Simulation summary

BSG oxide with a 4:15 B-to-Si atomic ratio (simulation cell Si30B8O72), one H2 molecule, at the bottleneck of one simulation cell, within a ring of 8 Si and 8 O, centered 2.09 Å from the nearest atom of the unperturbed glass, shortest contact H···O 2.41 Å / r2SCAN on r2SCAN+rVV10 geometries (remark: not checked against measurements; the glass is a bond-switching model) / permeation energy barrier ΔE_perm (top of the easiest pathway through the glass, with the free gas as zero): 0.36 eV / diffusion barrier (highest point on the lowest-barrier path through the glass, relative to the lowest-energy site): 0.39 eV
clean (001) surface of silicon with 2×1 periodicity, reaction PH3(g) → PH2* + H* (dissociative adsorption; PH2 goes to the Si atom and H to the Sn atom) at the two atoms of one dimer (bare Si and bare Sn), in-plane supercell area 2.36 nm² / r2SCAN+rVV10 / interatomic distance of the newly created P-Si bond in the reaction product: 2.27 angstrom / interatomic distance of the newly created H-Sn bond in the reaction product: 1.72 angstrom
tantalum incorporated at one Si lattice site 0.4 Å beneath the TaSi2(10-12) surface (Si-terminated) / rev-vdW-DF2 (remark: this method missed its lab check on pure metals) / E_sub (Ta replacing Si, solid Ta and Si as references): 1.97 eV / segregation energy E_seg with respect to the same type of site at a depth of 4.2 Å (negative if this site is favoured): 0.16 eV
GaAs (F-43m) with Zn on 3.7% of the Ga sites (8.1×10²⁰ cm⁻³), periodic array of neutral dopants, at the undoped r2SCAN lattice, no spin-orbit coupling / HSE06 on r2SCAN geometries (remark: not checked against measurements) / penetration of the Fermi level into the valence band: 0.262 eV / energy difference between the conduction band edge and the Fermi level (Ec − EF): 1.520 eV
Heusler Rh2CuSn (Fm-3m), J ∥ [110] on (001), single crystal, Fuchs-Sondheimer-type diffuse surfaces with p = 0 / r2SCAN + a Boltzmann size-effect model (remark: not checked against measurements; its bulk resistivity comes from a calculation that missed its lab check) / resistivity at 295 K for a film thickness of 5 nm: 23.8 μΩ·cm / resistivity at 295 K for a film thickness of 10 nm: 15.1 μΩ·cm / resistivity at 295 K for a film thickness of 20 nm: 10.1 μΩ·cm
SiGe (F-43m) with P replacing 3.12% of the Ge atoms (7.3×10²⁰ cm⁻³), periodically doped ordered alloy, neutral impurities, r2SCAN cell parameters from before doping, excluding SOC / TASK on r2SCAN geometries (remark: not checked against measurements) / cell volume times rms matrix element of the dopant potential between conduction states separated by 0.57 Å⁻¹ and lying 0.04 eV from the band edge: 9 eV Å³
gas-phase dissociative ionization e⁻ + Ni(acac) → Ni⁺ + acac + 2 e⁻, acac: acetylacetonato / PBE0-D3(BJ)//ωB97X-D3(BJ) (remark: not checked against measurements) / 0 K thermochemical threshold energy: 11.73 eV
silicon carbide (F-43m), Bi_Si at the (110) APB, after a lateral shift from the ideal structure, charge state +1 / DFT-r2SCAN (remark: not checked against measurements; the reference site may not be converged) / segregation energy at the site closest to the fault plane (negative = bound): -0.754 eV
Ni(CO)4* → Ni(CO)3* + CO* on the Al/Ni-terminated NiAl(110) surface with 12.8 preadsorbed Al atoms/nm², slab cell with a surface area of 0.94 nm² / rev-vdW-DF2 (remark: this method missed its lab check on clean surfaces' barriers; the saddle has no imaginary mode on a rigid slab; the surface itself rearranges) / apparent activation barrier, referenced to the gas-phase reactant: -0.25 eV
niobium nitride (P-6m2), neutral missing niobium atom, μ_Nb taken from the elemental phase / RPBE on rescaled r2SCAN geometries (remark: not checked against measurements) / formation energy E_f: 3.07 eV
dinickel silicide (Pnma), random vacancies on the Ni sublattice, concentration 5% on the nickel sublattice, 3.1 per 100 sites overall, frozen ions, orientationally averaged / PBEsol + Kubo-Greenwood (remark: not checked against measurements; the extrapolation to zero broadening is over 20% unsure; may be somewhat high, as the method gives the perfect crystal a resistivity too) / residual (zero-temperature) resistivity: 29.2 μΩ·cm / residual resistivity per unit defect concentration: 9.3 μΩ cm per % of sites
fluorinated (-111) surface of monoclinic HfO2 with 18.3 fluorine atoms per square nanometer, one impact of a neutral 15 eV Ar atom, incident along the normal, aimed at a point 0.1 Å from the highest atom, which is F, on a line that passes 0.08 Å from F 1.8 Å above the top and 0.69 Å from Hf at the top, slab at 0 K, depths below the host's highest atom, negative above it / r2SCAN molecular dynamics (remark: the total energy wasn't well conserved; one trajectory, not a mean) / lattice kinetic energy of the slab at time 1.3 fs: 0.00 eV / lattice kinetic energy of the slab at time 8.9 fs: 0.00 eV / lattice kinetic energy of the slab at time 16.7 fs: 0.10 eV / lattice kinetic energy of the slab at time 26.3 fs: 3.05 eV / lattice kinetic energy of the slab at time 28.7 fs: 3.25 eV / lattice kinetic energy of the slab at time 69.6 fs: 7.33 eV